Calculated properties

Crystal & Symmetry & Method & Single-crystal elastic constant C44 [GPa] & Polycrystalline Poisson's ratio ν (Hill average) & Speed of sound (longitudinal, polycrystalline) [km/s] & Transverse acoustic velocity vT in polycrystalline form [km/s] & Elastic Debye temperature θD [K] \\
\hline
tetragonal Au1 Ti1 Zr1 & I4mm & PET-OMat-S (machine-learned potential) & 67.01 & 0.319 & 4.419 & 2.277 & 283.5 \\